Q: What does GGA-PBEsol give for ordered InGa0.5Al0.5O3 (Cm) ((001)-plane biaxial strain: -2%)?
A: The computed lowest direct band-gap energy E_dir is 1.508 eV.